DFT results

rev-vdW-DF2 run on EtCpH adsorbed on Al/Ni-terminated NiAl(110), EtCpH: 1-ethylcyclopentadiene finished: shortest bond from adsorbate C to surface Ni = 2.14 Å, longest C-C bond length within the adsorbate = 1.53 Å